Simulation summary

1. K₂MgSnTe₄ [I-42m], (100) slab, 12.8 Å film: hybrid DFT (HSE06) electron affinity 3.93 eV
2. Ta₂MoS₅Se [Cm]: rev-vdW-DF2 density of states within about 0.4 eV of the Fermi level 0.583 states/eV per atom
3. Sr2Cu [Pnma]: r²SCAN+SOC (remark: doubtful: it includes the strain energy of another functional's geometry) energy of formation -0.04 eV per atom
4. alpha-PbO2-type SnO2 [Pbcn], (110) surface, 11.0 Å film: r²SCAN+D3(BJ)-ATM ionization potential 7.46 eV [measured: SnO2 (P42/mnm): ionisation energy 7.9 eV]
5. GdO₂ [C2/m]: PBEsol+SOC (remark: doubtful) largest spin moment on one atom 6.734 μB, largest orbital moment on one atom, in size 0.017 μB
6. V₂Te [P4/nmm], substitutional nitrogen on the tellurium site, 1 in 8: PET-OMat-S (machine-learned potential) (remark: doubtful: it includes the strain energy of another functional's geometry) substitution energy -1.39 eV
7. PdIn₂ [I4/mcm]: DFT (r2SCAN) lattice constant a 6.565 Å, lattice constant c 5.715 Å, density 9.062 g/cm³, mean distance to the nearest neighbour 2.831 Å, shortest distance between two atoms 2.831 Å
8. SrAg₂InGa [Imm2], (010) slab, 6.7 Å film: rMS-RPBEl density of states within about 0.2 eV of the Fermi level 0.467 states/eV per atom